{"formula": "zinc-blende GaP", "sg": "F-43m", "case": "vacancy of Ga next to interstitial H, charge 0, C3v symmetry", "xc": "HSE06 at r2SCAN's lattice", "H–P bond length at the defect (64-site supercell, single k-point) [Å]": 1.417}